Calculated properties

According to PBEsol on HSE06 geometries, a titanium interstitial in Si (silicon) (charge +2, spin 1, about C3v symmetry, nucleus: Si with 4 Si at 2.36 to 2.47 Å and 1 Ti at 2.74 Å, 2.74 Å from the atom with the most spin, mean of 3 alike) (remark: the isotropic part lacks core polarization) has an A_iso(²⁹Si) of 2.27 MHz and an A_dip(²⁹Si) (A∥ = A_iso + 2A_dip) of -2.00 MHz.
According to r²SCAN on HSE06 geometries, a copper interstitial complexed with a boron atom occupying a silicon lattice site in alpha-quartz silica (charge -1, spin 1/2, about C2 symmetry, nucleus: Si with 4 O at 1.65 to 1.71 Å and 1 Cu at 2.34 Å, 2.34 Å from the atom with the most spin) (remark: this charge is never the stable one; the isotropic part lacks core polarization) has an A_iso(²⁹Si) of -273 MHz and an A_dip(²⁹Si) (A∥ = A_iso + 2A_dip) of -19.9 MHz.
According to HSE, a hydrogen interstitial complexed with a carbon monovacancy in 3C-silicon carbide (F-43m, #216) (3C polytype, charge 0, spin 1/2, about C2v symmetry, nucleus: Si with 4 C at 1.87 to 1.89 Å, 3.0 Å from the atom with the most spin, mean of 4 alike) (remark: the isotropic part lacks core polarization) has an A_iso(²⁹Si) of -14.7 MHz and an A_dip(²⁹Si) (A∥ = A_iso + 2A_dip) of -1.24 MHz.
According to DD-PBE0 on HSE06 geometries, a carbon atom occupying a nitrogen lattice site complexed with a boron atom occupying a silicon lattice site in β-silicon nitride (charge +1, spin 1/2, on the N site with 3 Si at a mean 1.73 Å, about C1 symmetry, nucleus: Si with 3 N at 1.71 to 1.73 Å and 1 C at 1.88 Å, 1.88 Å from the atom with the most spin) (remark: the isotropic part lacks core polarization) has an A_iso(²⁹Si) of 26.3 MHz and an A_dip(²⁹Si) (A∥ = A_iso + 2A_dip) of -1.92 MHz.